DFT results

GFN1-xTB (tight binding) run on ordered TiMoS2.5Se1.5 in Cm, no. 8 finished: electronic density of states near the Fermi level (within about 0.4 eV) = 0.740 states/eV per atom
hybrid DFT (HSE06) run on LaRhBN in P4/nmm, no. 129 finished: electronic density of states near the Fermi level (within about 0.4 eV) = 0.153 states/eV per atom
mBEEF run on ordered Ta0.5Nb0.5Ir3 in P-6m2, no. 187, 1 + 1 superlattice finished: electronic density of states near the Fermi level (within about 0.4 eV) = 0.353 states/eV per atom
DFT-PBEsol run on Hf2Ti2Te3Se3 in Pm, 1 + 1 superlattice finished: electronic density of states near the Fermi level (within about 0.4 eV) = 0.645 states/eV per atom
PBEsol+SOC run on Hf4Fe3Ir in P4/mmm, no. 123 finished: electronic density of states near the Fermi level (within about 0.4 eV) = 0.631 states/eV per atom, maximum spin magnetic moment on a single atom = 0.560 μ_B, largest single-atom μ_orb (magnitude) = 0.016 μ_B
HISS run on HfZrCoNi in Amm2, no. 38 finished: electronic density of states near the Fermi level (within about 0.4 eV) = 0.544 states/eV per atom
SOGGA run on ordered LaCuZn2Si0.5Ge0.5 in Pmm2, no. 25, 1 + 1 superlattice finished: electronic density of states near the Fermi level (within about 0.4 eV) = 0.377 states/eV per atom
DFT-PBEsol run on Mn2CoIn in F-43m (remark: not the ground state) finished: electronic density of states near the Fermi level (within about 0.4 eV) = 0.910 states/eV per atom, spin polarisation near the Fermi level = -36.80 %, maximum spin magnetic moment on a single atom = 3.337 μ_B